r²SCAN molecular dynamics gives the recoil ejection of GaF from the surface of GaN(10-10) with every top-layer Ga capped by one F and every top-layer N capped by one H (11.17 eV center-of-mass recoil of GaF along the outward normal, with its Ga atom 1.60 Å below the highest atom and 3 Ga-N bonds to the substrate, cell area 0.99 nm², T = 0 K, one trajectory) a net rise of the GaF over the first 155.8 fs of 3.52 angstrom.